Calculated properties

Formula; Space group; Functional; Result
tantalum nitride Ta4N5; I4/m, no. 87; DFT-PBE; "density 12.95 g/cm^3; decomposition energy (negative if stable) 38 meV atom⁻¹; cohesive energy 7.63 eV/atom; DOS at the Fermi level 0.17 per eV per atom"
LiLu2CuTe4; P3m1; r2SCAN+rVV10; formation energy per atom -1.20 eV/atom
europium scandium oxide EuSc2O4; Cmcm, no. 63; DFT (r2SCAN); formation energy per atom -3.63 eV/atom
MgCd2WO6; R3; HSEsol; calculated band gap E_g 3.80 eV
lithium manganese palladium fluoride LiMnPdF6; P42nm, no. 102; DFT (r2SCAN); "largest local moment 3.24 μB; μ_0M 0.00 T; E(lowest non-FM order) − E(FM) -47 meV per magnetic atom"
lead zinc fluoride Pb2ZnF6; Fmm2, no. 42; hybrid DFT (HSE06); magnetic moment per atom 0.00 μB per atom
Ta7WBTe; Cmcm, no. 63; r2SCAN+rVV10; average volume per atom 17.3 Å^3/atom
FeAs2O6; P-31m, no. 162; r2SCAN+U; "density 5.47 g/cm^3; decomposition energy (negative if stable) -24 meV atom⁻¹"